First-principles data

crystal & symmetry & case & method & result \\
\hline
NaCd2SbTe & P3m1 & temperature: 600 & PET-MAD, anharmonic (SCPH), on a structure that the potential relaxed and DFT didn't & static frequency of the softest supercell mode at 600 K from SCPH with an MLIP 13 cm-1; lowest static phonon frequency among unit-cell-doubling modes at 600 K from SCPH using a machine-learning interatomic potential 21 cm-1; static frequency of the lowest-lying zone-centre optic mode at 600 K by SCPH with a machine-learning interatomic potential 36 cm-1; static frequency of the lowest Γ-point optical phonon, if polar, at 600 K from SCPH with a machine-learned potential 36 cm-1; lattice anharmonicity σ from SCPH calculations at 600 K with a machine-learned force field 0.46; mean atomic volume at 600 K by SCPH with a machine-learned force field (MLFF) 31.57 Å^3/atom \\
KCdSb & P4/nmm & temperature: 600 & PET-MAD, anharmonic (SCPH), on a structure that the potential relaxed and DFT didn't & static frequency of the softest supercell mode at 600 K from SCPH with an MLIP 19 cm-1; lowest static phonon frequency among unit-cell-doubling modes at 600 K from SCPH using a machine-learning interatomic potential 19 cm-1; static frequency of the lowest-lying zone-centre optic mode at 600 K by SCPH with a machine-learning interatomic potential 51 cm-1; lattice anharmonicity σ for thermal plus zero-point displacements at 600 K by SCPH with a machine-learning force field 0.42; mean atomic volume at 600 K by SCPH with a machine-learned force field (MLFF) 33.62 Å^3/atom; MLIP-based SCPH lattice vibrational free energy at 600 K -242.8 meV/atom \\
Li3HgCd2Sb3 & I-4m2 & temperature: 600 & PET-MAD, anharmonic (SCPH), on a structure that the potential relaxed and DFT didn't & static frequency of the softest supercell mode at 600 K from SCPH with an MLIP 15 cm-1; lowest static phonon frequency among unit-cell-doubling modes at 600 K from SCPH using a machine-learning interatomic potential 20 cm-1; static frequency of the lowest-lying zone-centre optic mode at 600 K by SCPH with a machine-learning interatomic potential 28 cm-1; static frequency of the lowest Γ-point optical phonon, if polar, at 600 K from SCPH with a machine-learned potential 28 cm-1; lattice anharmonicity σ for thermal plus zero-point displacements at 600 K by SCPH with a machine-learning force field 0.47; mean atomic volume at 600 K by SCPH with a machine-learned force field (MLFF) 25.81 Å^3/atom \\